Simulation summary

HSE06+D3 run on phosphorus oxybromide [Aem2] finished: theoretical smallest direct gap = 4.642 eV
HSE06+D3(BJ) run on C10H10Br2N2 [P-1], at 3 GPa finished: theoretical smallest direct gap = 2.020 eV, hole mass (harmonic mean over directions) = 2.291 m_e
HSE12 run on AlLa3MnS7 [P6_3], AFM stacking of FM (0001) layers finished: theoretical smallest direct gap = 3.473 eV, largest spin moment on one atom = 4.456 μB
ωB97X run on BeCu2GeSe4 [I-4] finished: theoretical smallest direct gap = 5.945 eV
DFT-LDA run on Na2LiWO3Br3 [R3] finished: theoretical smallest direct gap = 2.621 eV
HISS run on mercuric iodide [R-3m] finished: theoretical smallest direct gap = 2.237 eV; vs measured: HgI2 (red tetragonal, P42/nmc): band gap = 2.1 eV (300 K)
TM run on Cd2P2Ra [P-3m1] finished: theoretical smallest direct gap = 0.706 eV
GW (G0W0@HSE06) run on C6H16O14 [P-1], at 2 GPa finished: theoretical smallest direct gap = 8.983 eV
PBEsol0 run on C3H6CrN2O6 [P21/m], -2.25% biaxial strain in the (001) plane finished: theoretical smallest direct gap = 3.604 eV
HSE run on BeMg4S5 [R3m] finished: theoretical smallest direct gap = 4.580 eV
DD-r2SCANH run on Ba8Te3SeH8 [C2/m] finished: theoretical smallest direct gap = 2.953 eV
M06-HF run on AlCuHg2Se4 [Cm], -1% uniaxial strain parallel to [001] finished: theoretical smallest direct gap = 5.691 eV